First-principles data

According to GGA-PBEsol, NbVFe₂(110) surface in P4/mmm, tetragonal (3.9 Å thin film) (remark: doubtful) has a magnetic moment per atom of 0.3 Bohr magnetons per atom.